Within PBEsol on HSE06 geometries, P on Si's site next to vanadium (V, which isn't a vacancy) on Si's site in 4H-SiC (P63mc) (4H polytype, charge 0, spin 1, on the quasi-cubic site of Si and the quasi-cubic site of Si, about C1 symmetry, nucleus: Si with 4 C at 1.85 to 1.90 Å, 3.04 Å from the atom with the most spin) is found to have a net spin on the atom (in its Voronoi cell) of 0.011 electrons.
Within DD-PBE0 on HSE06 geometries, Sc on Hf's site next to Ta on Hf's site in monoclinic HfO2 (P21/c) (charge +1, spin 1/2, about C1 symmetry, nucleus: Ta with 7 O at 1.94 to 2.23 Å, part of the defect, 5.35 Å from the atom with the most spin) is found to have a net spin on the atom (in its Voronoi cell) of 0.000 electrons.
The complex formed by a manganese interstitial and gallium on a lattice site in silicon (charge +1, spin 5/2, about C3v symmetry, nucleus: Si with 4 Si at 2.34 to 2.36 Å, 4.86 Å from the atom with the most spin, mean of 3 alike) was studied in PBEsol on HSE06 geometries, where its net spin on the atom (in its Voronoi cell) equals 0.034 electrons.
The complex formed by a hydrogen interstitial and substitutional tin on the gallium site in gallium nitride (charge +1, spin 1/2, about Cs symmetry, nucleus: Sn with 3 N at 2.07 to 2.08 Å, part of the defect and with the most spin) was studied in hybrid DFT (HSE06) (remark: this charge is never the stable one), where its net spin on the atom (in its Voronoi cell) equals 0.393 electrons, its net s spin on the atom (in its PAW sphere) equals 0.228 electrons, its net p spin on the atom (in its PAW sphere) equals 0.146 electrons, its net d spin on the atom (in its PAW sphere) equals 0.001 electrons and its net f spin on the atom (in its PAW sphere) equals 0.014 electrons.
Within hybrid DFT (HSE06), F on O's site next to Ti on Hf's site in HfZrO4 (Pc) (polar orthorhombic phase, Hf and Zr in alternate (001) planes, charge 0, spin 1/2, on the O site with 2 Hf and 1 Zr at a mean 2.11 Å, about C1 symmetry, nucleus: F with 1 Ti at 2.15 Å, 1 Hf at 2.27 Å and 1 Zr at 2.29 Å, part of the defect, 2.15 Å from the atom with the most spin) is found to have a net spin on the atom (in its Voronoi cell) of 0.015 electrons and a net p spin on the atom (in its PAW sphere) of 0.001 electrons.